compound  symmetry  system  functional  remark  work function [eV]
Nb₅VW₄  P4/mmm, no. 123  (101) facet, 12.5 Å film  HISS  -  3.8
PtPdZn4  C2/m  (100) surface, 12.2 Å film  HSE06  doubtful  3.8